vdW-DF-C09 predicts that trigonal CoPdAu2In [P3m1] (+2% uniaxial strain along [0001]) has a mean density of states in a window of roughly ±0.4 eV centred on EF of 1.007 states/eV per atom and a largest single-site spin moment (m_max) of 1.843 μB. rVV10 gives tetragonal NbRh2Fe [P4/mmm] (remark: doubtful: the cell is unstable against strain in DFT) an elastic tensor component C11 of 200.9 GPa, an elastic tensor component C12 of 263.7 GPa, an elastic tensor component C13 of 129.1 GPa, an elastic tensor component C33 of 368.9 GPa and an elastic tensor component C44 of 74.95 GPa. DFT-LDA predicts that tetragonal Au2CuZn [P4/mmm] (remark: doubtful) has an average Fermi velocity of 11.52 10⁵ m/s. SCAN predicts that tetragonal Ti2Ir2In [P4/mbm] (remark: doubtful: it includes the strain energy of another functional's geometry) has a formation energy per atom of -0.82 eV atom⁻¹. optPBE-vdW predicts that Sn5S2SeTe2 [R-3m] has a cell volume per atom of 29.1 Å³/atom. r²SCAN gives tetragonal Ti2Cu2GeSiSb2 [P-4m2] (on the lattice of Zr2Cu2GeSiSb2) an incompressibility of 68 GPa. PBE+U gives Fe6OF11 [Amm2] a cell volume per atom of 12.5 Å³/atom. r²SCAN gives monoclinic Cu2NiSnO4 [P2/m] (spins parallel) a largest single-site spin moment (m_max) of 1.634 μB.